a free-standing (100) film of 6 cation layers cut from monoclinic (P21/c) Hf0.5Zr0.5O2, Hf and Zr in alternate planes, bare | r²SCAN+rVV10 (remark: not checked against measurements) | mean cation Bader charge in cation layer 1 (counted from the surface, mean of both faces) 2.57 e | mean cation Bader charge in cation layer 2 (counted from the surface, mean of both faces) 2.65 e | mean cation Bader charge in cation layer 3 (counted from the surface, mean of both faces) 2.66 e
isolated slab with 6 metal-atom layers built from bulk ferroelectric Pca21 ZrO₂ in the (001) orientation, polarization along c, 1 NH₂⁻ adsorbed on the positive surface and 1 H⁺ on the negative surface per 27 Å² cell | r²SCAN+rVV10 (remark: not checked against measurements) | mean cation Bader charge in cation layer 1 (counted from the polarization's positive face) 2.62 e | mean cation Bader charge in cation layer 2 (counted from the polarization's positive face) 2.68 e | mean cation Bader charge in cation layer 3 (counted from the polarization's positive face) 2.68 e | mean cation Bader charge in cation layer 4 (counted from the polarization's positive face) 2.68 e | mean cation Bader charge in cation layer 5 (counted from the polarization's positive face) 2.68 e | mean cation Bader charge in cation layer 6 (counted from the polarization's positive face) 2.63 e
slab model of the monoclinic HfO₂ (111) surface (P21/c, free-standing, 5 cation layers), double-sided H₂O adsorption, 6 per side per 49 Å² cell | r²SCAN+rVV10 (remark: not checked against measurements) | mean cation Bader charge in cation layer 1 (counted from the surface, mean of both faces) 2.66 e | mean cation Bader charge in cation layer 2 (counted from the surface, mean of both faces) 2.65 e | mean cation Bader charge in cation layer 3 (counted from the surface, mean of both faces) 2.65 e